Simulation summary

Crystal, Space group, observed, Method, Remark, Result
Ti4AgAu5, Cmmm, -, MACE-MPA-0 (machine-learned potential), -, shear modulus (Hill average) 35.78 GPa; Young's modulus (Hill average) 99.02 GPa; highest zone-centre vibration of the computed cell 218.9 cm⁻¹; Poisson's ratio (Hill average) 0.384; longitudinal speed of sound in a polycrystal 3.921 km/s; transverse speed of sound in a polycrystal 1.703 km/s
FrCuF3, "I4/mcm, #140", -, PET-MAD-S 1.6 (machine-learned potential), -, shear modulus (Hill average) 22.60 GPa; Young's modulus (Hill average) 57.49 GPa; elastic constant C11 63.55 GPa; elastic constant C12 14.89 GPa; elastic constant C13 31.28 GPa; elastic constant C33 127.1 GPa
Ca3SO5, "Imm2, #44", -, HSE06, -, shear modulus (Hill average) 32.74 GPa; Young's modulus (Hill average) 85.56 GPa; Poisson's ratio (Hill average) 0.307; longitudinal speed of sound in a polycrystal 6.297 km/s; transverse speed of sound in a polycrystal 3.326 km/s; elastic Debye temperature 454.1 K
Sn3PtS8, "R-3m, #166", -, MACE-MPA-0+D3(BJ) (machine-learned potential), -, shear modulus (Hill average) 24.10 GPa; Young's modulus (Hill average) 61.11 GPa; elastic constant C11 146.5 GPa; elastic constant C12 43.97 GPa; elastic constant C13 16.25 GPa; elastic constant C33 38.88 GPa
Ga10AlInSb8As4, "P1, #1", -, PET-OMat-S (machine-learned potential), -, shear modulus (Hill average) 29.29 GPa; Young's modulus (Hill average) 72.78 GPa; highest zone-centre vibration of the computed cell 326.6 cm⁻¹; energy of mixing from Ga5AlSb4As2 and Ga5InSb4As2 in the Cm structure -0.116 meV/atom; Poisson's ratio (Hill average) 0.243; Vickers hardness (empirical estimate) 4.422 GPa
Li2TlMnBr6, "P-1, #2", -, PET-OMat-S (machine-learned potential), -, shear modulus (Hill average) 6.09 GPa; Young's modulus (Hill average) 15.79 GPa; Poisson's ratio (Hill average) 0.297; longitudinal speed of sound in a polycrystal 2.286 km/s; transverse speed of sound in a polycrystal 1.228 km/s; elastic Debye temperature 130.0 K
BiSbSe2Te, P21/m, -, rVV10, -, shear modulus (Hill average) 20.43 GPa; Young's modulus (Hill average) 51.38 GPa; Poisson's ratio (Hill average) 0.257
LiAgMn2Zr2S8, "Imm2, #44", -, MACE-MPA-0 (machine-learned potential), not the ground state, shear modulus (Hill average) 15.87 GPa; Young's modulus (Hill average) 43.72 GPa; highest zone-centre vibration of the computed cell 344.2 cm⁻¹; energy of mixing from LiMnZrS4 and AgMnZrS4 in the Imma structure -2.384 meV/atom; Poisson's ratio (Hill average) 0.377; longitudinal speed of sound in a polycrystal 4.627 km/s
CsPbI3 (caesium lead triiodide), "Cmcm, #63", -, PET-OMAD-S (machine-learned potential), -, shear modulus (Hill average) 5.62 GPa; Young's modulus (Hill average) 14.78 GPa; Poisson's ratio (Hill average) 0.315; longitudinal speed of sound in a polycrystal 1.957 km/s; transverse speed of sound in a polycrystal 1.017 km/s; elastic Debye temperature 95.95 K
Ca2HFBr2, "P-4m2, #115", -, rVV10, -, shear modulus (Hill average) 20.24 GPa; Young's modulus (Hill average) 50.02 GPa; elastic constant C11 90.98 GPa; elastic constant C12 20.26 GPa; elastic constant C13 22.91 GPa; elastic constant C33 25.59 GPa
Ti2MoMn3, "P4/mmm, #123", -, PET-OMat-S (machine-learned potential), -, shear modulus (Hill average) 85.28 GPa; Young's modulus (Hill average) 222.9 GPa; elastic constant C11 369.8 GPa; elastic constant C12 111.6 GPa; elastic constant C13 103.4 GPa; elastic constant C33 354.5 GPa
SrCaY4O8, "Amm2, #38", -, PBEsol, -, shear modulus (Hill average) 50.66 GPa; Young's modulus (Hill average) 134.3 GPa; highest zone-centre vibration of the computed cell 595.9 cm⁻¹; energy of mixing from SrY2O4 and CaY2O4 in the Cmcm structure 1.376 meV/atom; Poisson's ratio (Hill average) 0.325; longitudinal speed of sound in a polycrystal 6.195 km/s
MgZnVO4, "Imma, #74", -, MACE-MPA-0 (machine-learned potential), -, shear modulus (Hill average) 57.43 GPa; Young's modulus (Hill average) 153.3 GPa; highest zone-centre vibration of the computed cell 717.4 cm⁻¹; Poisson's ratio (Hill average) 0.335; longitudinal speed of sound in a polycrystal 7.226 km/s; transverse speed of sound in a polycrystal 3.602 km/s
antiperovskite Sr3SnO, -, -, r2SCAN, -, shear modulus (Hill average) 38.79 GPa; Young's modulus (Hill average) 91.90 GPa; elastic constant C11 94.62 GPa; elastic constant C12 25.52 GPa; elastic constant C44 41.91 GPa; Poisson's ratio (Hill average) 0.184
wolframite-type gallium orthotantalate, "P2/c, #13", -, PBEsol, -, shear modulus (Hill average) 89.15 GPa; Young's modulus (Hill average) 234.6 GPa; Poisson's ratio (Hill average) 0.316; longitudinal speed of sound in a polycrystal 6.350 km/s; transverse speed of sound in a polycrystal 3.295 km/s
Nb4SnC2S, "P-6m2, #187", -, PET-OMat-S (machine-learned potential), -, shear modulus (Hill average) 103.2 GPa; Young's modulus (Hill average) 256.1 GPa; elastic constant C11 285.3 GPa; elastic constant C12 80.70 GPa; elastic constant C13 112.3 GPa; elastic constant C33 306.5 GPa
KBr, R3m, "KBr (cubic, Fm-3m): Young's modulus 26.9 GPa (single crystal); KBr (rocksalt, Fm-3m): shear modulus 7.2 GPa", HSE06, -, shear modulus (Hill average) 7.20 GPa; Young's modulus (Hill average) 18.43 GPa; elastic constant C11 21.73 GPa; elastic constant C12 9.54 GPa; elastic constant C13 8.58 GPa; elastic constant C33 30.07 GPa
BaSb2P, C2/m, -, PET-OMAD-S (machine-learned potential), -, shear modulus (Hill average) 16.76 GPa; Young's modulus (Hill average) 43.27 GPa; highest zone-centre vibration of the computed cell 418.8 cm⁻¹; Poisson's ratio (Hill average) 0.291; longitudinal speed of sound in a polycrystal 3.212 km/s; transverse speed of sound in a polycrystal 1.745 km/s
Ta5Rh, "Cmmm, #65", -, PET-MAD-S 1.6 (machine-learned potential), -, shear modulus (Hill average) 59.86 GPa; Young's modulus (Hill average) 160.8 GPa; Poisson's ratio (Hill average) 0.343; longitudinal speed of sound in a polycrystal 3.923 km/s; transverse speed of sound in a polycrystal 1.918 km/s; elastic Debye temperature 248.8 K
Li2HgSiSe4, "I-42m, #121", -, SevenNet-0 (machine-learned potential), -, shear modulus (Hill average) 11.39 GPa; Young's modulus (Hill average) 30.16 GPa; elastic constant C11 42.90 GPa; elastic constant C12 27.07 GPa; elastic constant C13 22.28 GPa; elastic constant C33 32.70 GPa
Sr4Se3Te, I4/mmm, -, PET-OMAD-S (machine-learned potential), -, shear modulus (Hill average) 25.65 GPa; Young's modulus (Hill average) 64.59 GPa; elastic constant C11 100.8 GPa; elastic constant C12 16.50 GPa; elastic constant C13 16.36 GPa; elastic constant C33 102.3 GPa
Co2Sb2TeS, "P21, #4", -, MACE-MPA-0 (machine-learned potential), -, shear modulus (Hill average) 52.51 GPa; Young's modulus (Hill average) 134.3 GPa; highest zone-centre vibration of the computed cell 290.3 cm⁻¹; energy of mixing from CoSbS and CoSbTe in the P21/c structure 65.95 meV/atom; Poisson's ratio (Hill average) 0.279; longitudinal speed of sound in a polycrystal 4.776 km/s
BaCa3W2O6F8, "P1, #1", -, PET-OMAD-S (machine-learned potential), -, shear modulus (Hill average) 15.40 GPa; Young's modulus (Hill average) 41.25 GPa; highest zone-centre vibration of the computed cell 953.9 cm⁻¹; Poisson's ratio (Hill average) 0.339; longitudinal speed of sound in a polycrystal 3.529 km/s; transverse speed of sound in a polycrystal 1.741 km/s
Y2SiSe, "R-3m, #166", -, PET-OMat-S (machine-learned potential), -, shear modulus (Hill average) 39.85 GPa; Young's modulus (Hill average) 99.11 GPa; elastic constant C11 108.2 GPa; elastic constant C12 37.45 GPa; elastic constant C13 43.99 GPa; elastic constant C33 113.4 GPa